1. ScVO4 (space group Cmcm), interstitial H, in the growth that favours it most: r2SCAN with HSE06 band edges E_form (EF at midgap) -0.13 eV
2. As0.5Al1.5O3 (space group R-3c), disordered solid solution: DFT-r2SCAN (remark: The cell didn't keep the structure that is given, since its atoms moved up to 2.2 Å from their sites, so its values are those of a distorted form) mean bond length dav(Al–O) 1.86 angstrom, mean bond length dav(As–O) 1.87 angstrom
3. Be2SnSiP4 (space group I-4), (1 0 1) slab, Be-terminated, with P and Sn beneath: DFT-r2SCAN vacuum work function 5.2 eV
4. NiAs-type MgTe, N at the Te position, in the growth regime where the defect forms most readily: r2SCAN+rVV10 with HSE06 band edges (remark: further charges may be stable) E_f(q = +1, EF = E_VBM) 2.94 eV, E_f(q = 0, EF = E_VBM) 2.58 eV, E_f(q = -1, EF = E_VBM) 2.86 eV
5. CdBeTe2 (space group I-42d), Te on Cd's site: r2SCAN+rVV10 with HSE06 band edges ZPL energy for hole capture by the -1 charge state 1.53 eV, reorganisation energy λ for hole capture by a centre of charge -1 0.67 eV, average phonon energy for hole capture in charge state -1 15 meV, classical barrier for nonradiative hole capture in charge state -1 0.28 eV, emission maximum assuming radiative hole capture by a center of charge -1 0.87 eV, photoluminescence linewidth at room temperature for recombination of a valence-band hole with the defect in charge state -1 0.44 eV
6. Cu2GaSe2S (space group Cc), (0 1 0) slab, Cu-terminated, with GaSeS beneath: DFT-r2SCAN vacuum work function 5.7 eV
7. Cu2B2SeS3 (space group C2), S vacancy, Wyckoff 4c, x = 0.25, y = 0.77, z = 0.31: r2SCAN with HSE06 band edges (remark: further charges may be stable) transition level (+2/0) above Ev 0.46 eV, transition level (+2/0) below Ec 2.11 eV, acceptor level (0/-1) above Ev 1.59 eV, acceptor level (0/-1) below Ec 0.98 eV, double acceptor level (-1/-2) above Ev 1.94 eV, double acceptor level (-1/-2) below Ec 0.63 eV
8. YBi(PO4)2 (space group I-4m2), Mg at the Y position: r2SCAN with HSE06 band edges (remark: further charges may be stable) acceptor level (0/-1) above Ev 0.87 eV, acceptor level (0/-1) below Ec 5.37 eV
9. GdPS (space group Pnma), (0 0 1) slab, S-terminated, with S and Gd beneath: DFT-r2SCAN Δz of surface S (positive away from the slab center) 0.05 angstrom
10. La2MgCu2 (space group P4/mbm), (110) surface, ending in half a plane of Mg over La: DFT-r2SCAN Δz of surface Mg (positive away from the slab center) -0.35 angstrom
11. orthorhombic Cs2SO4, Cs vacancy, Wyckoff 4c, x = 0.33, y = 0.25, z = 0.91: r2SCAN with HSE06 band edges (remark: further charges may be stable) acceptor level (0/-1) above Ev 1.59 eV, acceptor level (0/-1) below Ec 5.43 eV
12. Pd5SbAs (space group P4/mmm), (1 0 0) slab, Pd2Sb-terminated, with Pd3As beneath: DFT-r2SCAN vacuum work function 4.4 eV